Calculated properties

Crystal; Functional; Remark; Gibbs free energy change on adsorption (harmonic) at 200 °C and 10 Pa [eV]; Gibbs free energy change on adsorption (harmonic) at 300 °C and 10 Pa [eV]; Gibbs free energy change on adsorption (harmonic) at 400 °C and 10 Pa [eV]
HI adsorbed on the Al-terminated Al3Ti(110) surface; rev-vdW-DF2; "this method missed its lab check on binding energies; some starts fell apart, so it may be short-lived"; 0.73; 0.93; 1.14